First-principles data

Compound & Symmetry & System & Theory & Remark & Result \\
\hline
BCu2InS4 & No. 82 & - & r²SCAN & - & ΔHf -0.5 eV/atom \\
Ir5Sc & No. 65 & - & r²SCAN & - & volumetric mass density 18.80 g cm⁻³; formation energy with respect to competing phases 56 meV per atom; cohesion energy 7.03 eV/atom; DOS at the Fermi level 0.82 per eV per atom \\
O6Sc3V & No. 206 & - & r²SCAN & the magnetic order is undecided & site magnetic moment (max.) 1.53 μB; spontaneous magnetization 0.00 T; energy of the lowest non-ferromagnetic order relative to the ferromagnetic state 0.0 meV per magnetic atom \\
high-pressure monoclinic niobium trisulphide & - & - & r2SCAN+rVV10 & - & modulus of rigidity (G) 31 GPa; Young modulus 75 GPa \\
Ni2CuSn & Fm-3m & (110) surface & BEEF-vdW, on RPBE's structures & - & E_ads of OH (BEEF-vdW) -0.01 eV; Cl adsorption energy (BEEF-vdW) -1.05 eV; chlorine adsorption energy minus OH adsorption energy calculated with the BEEF-vdW functional -1.05 eV \\
ordered In0.75Al0.25N & No. 8 & - & HSE06 & - & ΔHf -0.3 eV/atom \\
BiIn2Te (01-15) surface & No. 166 & - & RPBE & - & WF 4.1 eV \\
FeIrMg & No. 129 & - & r²SCAN & - & area-weighted mean surface energy from the Wulff construction 1.16 J m-2; dominant facet family's share of the equilibrium crystal shape (ECS) area 56 %; flatness of the Wulff polyhedron 2.816; elongation ratio of the Wulff shape 1; Wadell sphericity of the Wulff polyhedron 0.78; E_form (5 nm NP) -0.076 eV/atom \\
Ag2HgO2 & No. 96 & - & r²SCAN & - & volumetric mass density 9.19 g cm⁻³; formation energy with respect to competing phases -19 meV per atom; cohesion energy 2.65 eV/atom \\
LaS6Sb3 & No. 11 & - & r²SCAN & - & modulus of rigidity (G) 15 GPa; Young modulus 38 GPa \\
magnesium bismuthate & No. 136 & - & HSE06 & - & ΔHf -1.2 eV/atom \\
Mg3Pd2Sc3 & No. 189 & - & r²SCAN & - & modulus of rigidity (G) 21 GPa; Young modulus 59 GPa \\
Fe6GeMn & No. 187 & - & r²SCAN & - & volumetric mass density 7.91 g cm⁻³; formation energy with respect to competing phases 127 meV per atom; cohesion energy 4.33 eV/atom; DOS at the Fermi level 0.52 per eV per atom \\
Ca4OP2 & No. 139 & - & a search for surface states (r2SCAN) & - & calculated band gap narrowing due to unoccupied surface states 0.00 eV; calculated band gap narrowing due to occupied surface states 0.12 eV; calculated energy range of the band gap covered by surface states 0.12 eV \\
Nb2W5Mo5 & C2/m & - & r²SCAN & - & net magnetic moment μ 0.0 μB per atom \\
Al5Ba (10-10) surface & No. 191 & - & r2SCAN+rVV10 & - & WF 2.8 eV \\